First-principles data

r2SCAN+rVV10 with HSE06 band edges predicts that ZnSb (100) [Pbca] grown on PbTiO3 (100) [P4mm] has a valence offset (film less substrate) of 0.84 eV.
r2SCAN+rVV10 gives a CaMg2As2 (10-11) [P-3m1]/InPO4 (010) [Cmcm] junction a work of separation of 1.00 J/m², a shortest distance across of 1.94 Å and an interface dipole of -2.25 eV.
r2SCAN+rVV10 gives a Tl (0001) [P63/mmc]/Te2SO7 (110) [Pmn21] junction (remark: this method failed a lab check: work of separation) a work of separation of 0.61 J/m².
r2SCAN+rVV10 with HSE06 band edges predicts that Ga2O3 (010) (β-gallia structure) with a Rh (111) overlayer has an electron barrier of 1.40 eV.
r2SCAN+rVV10 gives a Ta3N5 (110) [Cmcm]/InGaN2 (010) [Pmc21] [wurtzite (10-10)] junction a work of separation of 2.52 J/m², a shortest distance across of 2.12 Å and an interface dipole of 0.76 eV.
r²SCAN gives a largely disordered Hf3Ba/ZrO2 gate stack, with 2 interfacial O atoms per nm² (remark: a learned potential made the glass) a work function of the parted electrode of 2.910 eV and a unrelaxed work of separation of 4.594 J/m².
r2SCAN+rVV10 gives ReO3 (110) (rhenium trioxide type) with a Fe (110) overlayer a spacing of 1.14 Å.
r2SCAN+rVV10 predicts that a ThP (100) [Fm-3m]/LaInO3 (001) [Pnma] junction (remark: this method failed a lab check: work of separation) has a work of separation of 2.32 J/m².
r2SCAN with HSE06 band edges gives the Zr3In/InP (100) interface (remark: this method failed its lab check) an electron barrier of 0.17 eV and a hole barrier of 1.17 eV.
r2SCAN+rVV10 predicts that P63/mmc C(0001) on Fm-3m Ar(111) (remark: this method failed a lab check: work of separation) has a work of separation of 0.18 J/m².
HSE predicts that InSb (110) [F-43m] grown on HgCdTe2 (100) [P-4m2] [zincblende (110)], lattice match 2 (remark: not checked against measurements) has a valence offset (film less substrate) of 0.50 eV and a conduction offset (film less substrate) of 0.13 eV.
r2SCAN+rVV10 gives Pm-3m YAg(110) on I4/mmm Sr2ZnN2(001) a shortest distance across of 2.19 Å and an interface dipole of 2.82 eV.
r2SCAN+rVV10 with HSE06 band edges gives Mg3NF3 (100) [Pm-3m] with a TiIr3 (100) [Pm-3m] overlayer (remark: this method failed a lab check: a barrier's change between two metals on one substrate) an electron barrier of 2.38 eV and a hole barrier of 3.10 eV.
HSE06 + SOC predicts that the ZnSe0.25S0.75/Ga0.5Al0.5P heterojunction on a (110) GaP substrate (remark: this method failed a lab check: barrier for electrons) has an electron barrier from the first layer into the second of -0.175 eV.
r2SCAN+rVV10 with HSE06 band edges predicts that P4/mmm FePt(001) on P4/nmm LaCuOS(001) (remark: this method failed a lab check: a barrier's change between two metals on one substrate) has an electron barrier of 1.60 eV and a hole barrier of 1.26 eV.
r2SCAN+rVV10 gives a LiGa (100) [Fd-3m]/InSb (100) [F-43m] junction a shortest distance across of 2.60 Å and an interface dipole of -0.91 eV.
r2SCAN+rVV10 with HSE06 band edges predicts that Ba5Sb4 (201) [Cmce] with a TiGe2 (010) [Fddd] overlayer (remark: this method failed a lab check: a barrier's change between two metals on one substrate) has an electron barrier of 0.21 eV and a hole barrier of 0.50 eV.
r2SCAN+rVV10 gives I4/mmm ZrH2(101) on Pmn21 Cu3AsS4(110) (remark: this method failed a lab check: work of separation) a work of separation of 1.67 J/m².
r2SCAN+rVV10 predicts that a BaF2 (110) [Fm-3m]/TiO2 (110) [P42/mnm] junction has a work of separation of 0.55 J/m², a shortest distance across of 1.87 Å and an interface dipole of -1.58 eV.
r2SCAN+rVV10 predicts that an Ag3Sn (100) [Pmmn]/C (0001) [P63/mmc] junction has a work of separation of 0.40 J/m², a shortest distance across of 3.47 Å and a contact potential of 0.18 eV.
r2SCAN+rVV10 predicts that a HoRh (110) [Pm-3m]/YSi2 (001) [I41/amd] junction has a work of separation of 2.60 J/m², a shortest distance across of 2.28 Å and a contact potential of -0.70 eV.
r²SCAN predicts that substitutional Se on the As site at the In0.25Ga0.75As/GaAs(001) interface (1.56×10¹⁴ per cm²) has an energy relative to the main interface site (in place of As, in the interior of GaAs) of 0.12 eV, an energy relative to the main interface site (in place of As, in the eighth atomic layer of GaAs) of 0.12 eV, an energy relative to the main interface site (in place of As, in the fourth atomic layer of GaAs) of 0.10 eV, an energy relative to the main interface site (in place of As, in the second atomic layer of GaAs) of 0.09 eV, an energy relative to the main interface site (in place of As, in the first atomic layer of In0.25Ga0.75As) of 0.00 eV and an energy relative to the main interface site (in place of As, in the interior of In0.25Ga0.75As) of -0.05 eV.
r2SCAN+rVV10 predicts that a HfW2 (110) [Fd-3m]/ZnS (110) [F-43m] junction has a shortest distance across of 2.34 Å and an interface dipole of -0.05 eV.
r2SCAN+rVV10 gives a TaAs2 (10-1) [C2/m]/AlP (110) [F-43m] junction a shortest distance across of 2.32 Å and an interface dipole of 0.23 eV.